Within rev-vdW-DF2//r2SCAN+rVV10, the reaction [C4H7O]* + Hf(NEtMe)4 → NEtMe* + [C4H7O]Hf(NEtMe)3* (Hf(NEtMe)4 = tetrakis(ethylmethylamido)hafnium) at a full inhibitor layer of butanal (bound by butanal → C4H7O* + ½ H2; 4.0 per nm²) on bare W(110) (1.48 nm² cell) (remark: not checked against measurements; the top may be a constrained point on the way into the layer) is found to have a ΔE_TS (vs. separated reactants) of 3.56 eV.

Within LAK on r2SCAN geometries, an O atom (bonded to 2 In and 2 Zn; 3.08 Å from the defect) at an O vacancy holding one H (charge -1; as H on metal; the missing O was bonded to 2 Ga and 2 Zn; nearest metals Zn at 1.3 Å, Zn at 1.6 Å, Ga at 2.3 Å, In at 2.8 Å and Ga at 3.2 Å) in amorphous InGaZnO4 (cooled at 3 K/ps) (remark: such values missed their lab check; a learned potential made the glass; it may ionize in a larger cell; metals trap two of the electrons, and in HSE06 such forms are almost never as stable as charge +1; the sign means little, as η is near 1) is found to have a ¹⁷O quadrupole coupling C_Q (eQV_zz/h) of -2.47 MHz.

An oxygen–silicon divacancy (Vac_O–Vac_Si) in alpha-quartz SiO2 (P3221) (charge -1, spin 1/2, about C1 symmetry, nucleus: Si with 4 O at 1.59 to 1.65 Å, 1.59 Å from the atom with the most spin) was studied in PBEsol on HSE06 geometries, where its local spin population from Voronoi analysis equals 0.011 electrons.

The reaction RuCpEt(CO)2 → C9H9O2Ru* + H* (by C-H scission; RuCpEt(CO)2 = dicarbonyl(cyclopentadienyl)(ethyl)ruthenium) at a full inhibitor layer of (dimethylamino)trimethylsilane (bound by SiMe3(NMe2) → SiC5H14N* + ½ H2; 1.9 per nm²) on clean Ru(0001) (1.57 nm² cell, gas at 10 Pa) was studied in transition-state theory on r2SCAN+rVV10 (remark: not checked against measurements; an unconfirmed saddle; assumes that the H is carried off; the inhibitors move aside, over an unknown barrier; with estimated vibrations), where its common logarithm of the net per-site reaction rate in s⁻¹ at 150 °C, competition from other reactions ignored equals -4.8, its common logarithm of the net per-site reaction rate in s⁻¹ at 250 °C, competition from other reactions ignored equals -4.5 and its common logarithm of the net per-site reaction rate in s⁻¹ at 350 °C, competition from other reactions ignored equals -4.2.